r²SCAN predicts that a (210) slab of CuCo3N (Pm-3m) has a surface energy of 1.98 J/m².
r²SCAN predicts that Rh3CrO6 (Pc) has a net magnetic moment of 0.00 μB per atom.
r²SCAN predicts that lithium beryllium silicate (Li2BeSiO4) (Pc) has a bulk modulus of 116 GPa.
r2SCAN+D4 predicts that stibioclaudetite (SbAsO3) (P21/c) has a calculated band gap of 3.86 eV.
r2SCAN+rVV10 predicts that AlZnAsSe (R3m) has a formation energy of -0.72 eV per atom.
r²SCAN predicts that TiAg2SrS4 (I-42m) has a calculated band gap of 0.47 eV.
HSE predicts that SnSr3S (Pnma) has a calculated band gap of 1.15 eV.
r²SCAN gives Zn3Ge2Te5 (R3m) a calculated Kane energy of the transition across the least direct gap of 1.36 eV.
r²SCAN predicts that Co4Mn3Ge (I4/mmm) has a volume of 11.5 Å³ per atom.
HSE gives SbBO4 (I41/amd) a calculated band gap of 3.68 eV.
vdW-DF3-opt2 predicts that GaGeAsS (P-6m2) has a volume of 23.4 Å³ per atom.
r²SCAN gives Ir3Os3SrBa2B6 (I-4m2) a volume of 17.7 Å³ per atom.